At the RPBE//r²SCAN+rVV10 level, the etch step *WO2Cl + *Cl → WO2Cl2(g) (the W is an adatom, and takes Cl from the terrace) on W(110) with 3.5 Cl per nm² on its terrace (1.13 nm² cell) (remark: not checked against measurements) shows an activation energy Ea of 0.38 eV, a reverse activation energy from the adsorbed products of 0.05 eV and a maximum energy climb along the path through desorption, from any state to a later one of 3.04 eV.

At the RPBE//r²SCAN+rVV10 level, the reaction Si2H6(g) + Cl* → SiH3* + SiH3Cl(g) (exchange with a surface group; the two bonds swap partners) at a surface Ge atom next to Si on Si(001) surface with a 2×1 surface unit cell and Cl termination (surface cell area 2.36 nm²) (remark: not checked against measurements) shows an activation energy from the adsorbed state of 2.93 eV, an apparent barrier referenced to separated reactants of 3.09 eV and a reverse activation energy from the adsorbed products of 2.37 eV.

At the RPBE//r²SCAN+rVV10 level, the reaction O-SiMe2(NMe2)* + H2O → O-SiMe(NMe2)(OH)* + CH4 (co-reactant's ligand exchange; following O-H* + SiMe2(NMe2)2 → O-SiMe2(NMe2)* + HNMe2; the grafted Si is bonded to one O of the surface) on low-cristobalite SiO2(101) with 4.9 single silanol groups per square nanometre (surface cell area 1.63 nm²) (remark: r2SCAN+rVV10 missed its lab check on barriers; a higher saddle may lie on the way) shows an activation energy from the adsorbed state of 2.40 eV, an apparent barrier referenced to separated reactants of 2.04 eV and a reverse activation energy from the adsorbed products of 3.17 eV.

According to optB88-vdW//r²SCAN+rVV10, the reaction O-H* + HfCp2Cl2 → O-Hf(C5H5)2Cl* + HCl (HfCp2Cl2 = dichlorobis(cyclopentadienyl)hafnium) on amorphous WO3 slab with a surface OH density of 4.1 per nm², modeling the native oxide on tungsten (1.46 nm² surface unit cell) (remark: r2SCAN+rVV10 missed its lab check on barriers; a lower path may exist; a structure isn't fully relaxed; one patch of a glass that a learned potential made) has an activation barrier from the adsorbed state of 0.66 eV and a transition-state energy referenced to the reactants at infinite separation of -0.50 eV.

At the r²SCAN+rVV10 level, the reaction Hf(NMe2)4 → Hf(NMe2)3* + NMe2* (dissociative adsorption) on pristine anatase TiO2(101) (surface cell area 1.16 nm²) (remark: this method missed its lab check on barriers; a higher saddle may lie on the way; a lower path may exist; crowded by its periodic images) shows an activation energy from the adsorbed state of 0.74 eV, an apparent barrier referenced to separated reactants of -2.91 eV, a backward reaction barrier of 0.06 eV and an overall reaction barrier, maximum energy rise from any state to a subsequent state of 0.74 eV.

At the RPBE//r²SCAN+rVV10 level, the reaction Ti(NMe2)4 → C8H23N4Ti* + H* (by C-H scission; Ti(NMe2)4 = tetrakis(dimethylamido)titanium) on bare cobalt(0001) (0.84 nm² surface unit cell) (remark: r2SCAN+rVV10 missed its lab check on barriers; crowded by its periodic images) shows an activation barrier from the adsorbed state of 0.66 eV and a transition-state energy referenced to the reactants at infinite separation of 2.10 eV.

According to HSE06-D3(BJ)//r²SCAN+rVV10 with a ωB97M-V cluster correction, the etch step (*Si)(*SiH)2SiF + HF(g) + HF(g) → (*SiH)2SiF2 + *SiH + HF(g) (HF breaking the Si-Si back bond, with a second HF as the proton's relay) on (110) surface of silicon with every outermost atom terminated by a single hydrogen atom (1.25 nm² supercell) (remark: r2SCAN+rVV10 missed its lab check on barriers) has an activation energy from the adsorbed state of 1.98 eV, a ΔE‡ measured from the separated reactants of 1.34 eV and a ΔE‡_rev (from an intermediate) of 2.60 eV.

According to HSE06-D3(BJ)//r²SCAN+rVV10, the reaction N-H* + Ru(C6H6)(chd) → N-Ru(chd)(C6H6·H)* (Ru(C6H6)(chd) = (benzene)(1,3-cyclohexadiene)ruthenium) on NH2/NH3-terminated AlN(0001), with NH2 on 3/4 and NH3 on 1/4 of the topmost Al atoms (1.00 nm² surface unit cell) (remark: r2SCAN+rVV10 missed its lab check on barriers; a higher saddle may lie on the way; a lower path may exist; the polar slab has an unscreened field) has an activation barrier from the adsorbed state of 3.57 eV and a transition-state energy referenced to the reactants at infinite separation of 2.90 eV.

According to HSE06-D3(BJ)//r²SCAN+rVV10, the reaction AsH3 → AsH2* + H* on p(2×2) asymmetric-dimer structure of clean Ge(100) (1.28 nm² surface unit cell) (remark: r2SCAN+rVV10 missed its lab check on barriers; a lower path may exist) has an activation barrier from the adsorbed state of 0.50 eV and a transition-state energy referenced to the reactants at infinite separation of -0.47 eV.

According to rev-vdW-DF2//r²SCAN+rVV10, the ligand transfer F* + SnCl4 → Cl* + SnFCl3, which hands Cl to a top Zn atom (originally bonded to 4 F and 1 O) on fluorinated (10-10) facet of wurtzite-phase ZnO carrying 11.9 F per square nanometre (surface unit cell of 1.34 nm²) (remark: r2SCAN+rVV10 missed its lab check on barriers; a higher saddle may lie on the way; much of the barrier may be the way back from a partly reacted state; the surface is metastable, as it has a lower form) has an activation energy from the adsorbed state of 0.61 eV, an energy of the TS referenced to the separated reactants of -0.07 eV, a reverse activation energy from the adsorbed products of 0.82 eV and a maximum energy climb along the path through desorption, from any state to a later one of 0.68 eV.

At the rev-vdW-DF2 on r²SCAN+rVV10 geometries level, the reaction Si-O + H2O → Si-OH + H-O of one molecule with one Si-O bond in Na2Si2O5 in non-crystalline form (one representative 1.56 Å bond forming angles of 112°, 113° and 144° at O, with 4 O ligands on the attacked Si and 1 Si and 3 Na on the leaving O) (remark: barely checked against measurements; a learned potential made the glass; other bonds change too; probably about 0.2 eV too low, to judge by coupled cluster on molecules; the search is unsure in glasses with a metal; includes the molecule's move from another atom, where it may react more easily; the attacked bond doesn't fully break) shows an ETS − E(lowest state of the molecule beside the bond) of 1.45 eV.

According to HSE06-D3(BJ)//r²SCAN+rVV10, the reaction O-H* + GaMe3 → O-GaMe2* + CH4 (first ligand exchange) on hydroxylated α-Al2O3(0001), with 15.3 bridging OH per nm² (1.37 nm² cell) (remark: r2SCAN+rVV10 missed its lab check on barriers) has an activation energy from the adsorbed state of 1.18 eV, an apparent barrier referenced to separated reactants of -0.06 eV, a reverse activation energy from the adsorbed products of 1.33 eV and an overall barrier height, largest energy difference between any state and a later, higher one, counting desorption of 1.18 eV.

At the optB88-vdW//r²SCAN+rVV10 level, the reaction Zr(NMe2)4 → ZrC8H24N4* (in which the surface's N-Si bond parts; Zr(NMe2)4 = tetrakis(dimethylamido)zirconium) on amorphous Si3N4 with 4.3 NH2 and 4.3 NH per 100 Å² of surface (1.16 nm² surface unit cell) (remark: r2SCAN+rVV10 missed its lab check on barriers; its edge-sharing tetrahedra may be unusually reactive; one patch of a glass that a learned potential made; the slab has a lower form) shows an activation barrier from the adsorbed state of 1.27 eV and a transition-state energy referenced to the reactants at infinite separation of -0.05 eV.

According to rev-vdW-DF2//r²SCAN+rVV10, the reaction [C5H4N]* + Mo(NtBu)2(NMe2)2 → NMe2* + [C5H4N]Mo(NtBu)2(NMe2)* (Mo(NtBu)2(NMe2)2 = bis(tert-butylimido)bis(dimethylamido)molybdenum) at a full inhibitor layer of pyridine (bound by pyridine → C5H4N* + ½ H2; 4.6 per nm²), less one molecule per cell, on bare molybdenum(110) (1.54 nm² surface unit cell) (remark: not checked against measurements; from a constrained structure, not a true saddle; its electronic state is in doubt) has an activation barrier from the adsorbed state of 2.09 eV.

At the rev-vdW-DF2//r²SCAN+rVV10 level, the reaction O-H* + MoO2Cl2 → O-MoO2Cl* + HCl (first ligand exchange) on hydroxylated HfO2 (monoclinic) (001), 7.6 bridging OH/nm^2 (surface cell area 1.06 nm²) (remark: r2SCAN+rVV10 missed its lab check on barriers; a lower path may exist) shows an activation energy from the adsorbed state of 1.64 eV, an apparent barrier referenced to separated reactants of -0.02 eV and a reverse activation energy from the adsorbed products of 1.50 eV.

At the rev-vdW-DF2//r²SCAN+rVV10 level, the reaction H* + H* → H2(g) (recombinative desorption) at neighbouring atoms of two dimers in one row (Si-H and Si-H) on otherwise clean Si(001)-2×1, with one Sn atom just under the site (2.36 nm² cell) (remark: r2SCAN+rVV10 missed its lab check on barriers) shows a reaction barrier of 1.60 eV and a reverse activation energy from the adsorbed products of 0.30 eV.

At the r²SCAN+rVV10 level, the reaction AlCH3(g) + H* → AlH(CH3)* (insertion in a surface bond) at a surface Si atom at a step's edge on H-covered 4H-SiC(000-1) with bilayer steps (2.62 nm² cell) (remark: not checked against measurements) shows an activation energy from the adsorbed state of 1.15 eV, an apparent barrier referenced to separated reactants of 0.66 eV and a backward reaction barrier of 1.95 eV.

At the rev-vdW-DF2 on r²SCAN+rVV10 geometries level, the reaction Si-O + NH3 → Si-NH2 + H-O of one molecule with one Si-O bond in Si4O5N2 in non-crystalline form (for the bond that gave the lowest TS in the search) (remark: barely checked against measurements; a learned potential made the glass; probably about 0.2 eV too low, to judge by coupled cluster on molecules) shows an ETS − E(lowest state of the molecule beside the bond) of 0.54 eV.

At the r²SCAN on r²SCAN+rVV10 geometries level, the reaction Si-C + NH3 → Si-NH2 + H-C of one molecule with one Si-C bond in H-containing amorphous SiBCN (8 at.% H, simulated as Si28B24N54C8H10) (arithmetic mean across 3 typical bonds) (remark: barely checked against measurements; the glass is a bond-switching model; this glass's gap and easiest reactions may be those of defects; probably about 0.2 eV too low, to judge by coupled cluster on molecules; many such bonds gave no path; at some sites the attacked bond doesn't fully break; the search may have missed a lower form; at some sites a higher saddle may lie on the way; at some sites the H passes by way of another atom; at some sites it includes the molecule's move from another atom, where it may react more easily) shows an ETS − E(lowest state of the molecule beside the bond) of 2.80 eV.